Pt2SSe2Te (P3m1, No. 156), nanosheet, 2L | PBE+D3(BJ) | cleavage energy: 0.85 J/m²
Ge3Si3N8 (P-6, No. 174), indium on the silicon site (In_Si), 1 out of 6 | HSE06+D3(BJ) (remark: doubtful) | net spin moment of the cell: 0.999 μB